| Compound | Space group | Functional | Permittivity at 633 nm (ε1) | Permittivity at 633 nm (ε2) |
|---|---|---|---|---|
| tetragonal YMg3Rh4 | P4/mmm, No. 123 | r2SCAN | -3.4 | 15 |
| orthorhombic SrAg2ZnGa | Imm2, No. 44 | r2SCAN | -15 | 16 |
| tetragonal CaAu4Zn2 | I4/mmm, No. 139 | r2SCAN | -17 | 23 |
| hexagonal InTi4N3 | P6_3/mmc, No. 194 | r2SCAN | -9.4 | 29 |
| Ir2ZnSi | P4/mmm | r2SCAN | 1.7 | 13 |
| rhombohedral Y4Te3Se | R-3m, No. 166 | r2SCAN+rVV10 | -3.0 | 3.4 |
| tetragonal Y2NiZn7 | P-4m2, No. 115 | r2SCAN | -10 | 10 |
| rhombohedral Pd2PtSn4 | R-3m, No. 166 | r2SCAN | -2.8 | 20 |
| orthorhombic Ca2Cu4Ga3 | Cmce, No. 64 | r2SCAN | -16 | 12 |
| Y3Au4In2 | Amm2 | r2SCAN | -2.2 | 21 |
| orthorhombic Y5In2Si | Pbam, No. 55 | r2SCAN | -2.1 | 15 |
| CaAu2ZnAl | I-4m2 | r2SCAN | -19 | 13 |
| Y2Pt4Zn3 | Cmce | r2SCAN | -0.15 | 17 |
| tetragonal Ti2CrIn | P4/mmm, No. 123 | r2SCAN | 15 | 24 |
| tetragonal CaLa2ZnN | P4/mmm, No. 123 | r2SCAN+rVV10 | 0.21 | 12 |
| cubic MgCoRhGa | F-43m, No. 216 | r2SCAN | -9.7 | 21 |
| tetragonal La2Zn4GaAl3 | P-4m2, No. 115 | r2SCAN | -0.34 | 28 |
| orthorhombic Nb3Mo2Ir | Cmmm, No. 65 | r2SCAN | -10 | 40 |
| tetragonal La2Pd3Zn4Sn | P-4m2, No. 115 | r2SCAN | -6.5 | 16 |
| orthorhombic Pt5Al | Cmmm, No. 65 | r2SCAN | -8.9 | 30 |
| hexagonal BiCu2Te2 | P6_3/mmc, No. 194 | r2SCAN+rVV10 | 1.5 | 29 |
| tetragonal Ir2NbGa | I4/mmm, No. 139 | r2SCAN | 15 | 24 |
| hexagonal Hf6AuSb2 | P-62m, No. 189 | r2SCAN | -0.89 | 21 |
| tetragonal FrKTe4 | P4/mmm, No. 123 | r2SCAN+rVV10 | -8.6 | 0.82 |
| tetragonal CaRuSi | P4/nmm, No. 129 | r2SCAN | 4.8 | 11 |
| CeRhC2 | P43 | r2SCAN | 13 | 18 |
| cubic V3Al2C | P4_132, No. 213 | r2SCAN | 2.7 | 19 |
| tetragonal Zr6PdAl | I4/mmm, No. 139 | r2SCAN | -5.7 | 23 |
| tetragonal BaPd2Ge2 | I4/mmm, No. 139 | r2SCAN | -8.7 | 16 |
| monoclinic Y2NiGe | P2_1/m, No. 11 | r2SCAN | 2.4 | 18 |
| CaLa2Pd4Ga3 | P-4m2 | r2SCAN | -2.9 | 11 |
| orthorhombic MgPtO2 | Cmmm, No. 65 | r2SCAN | -4.0 | 4.8 |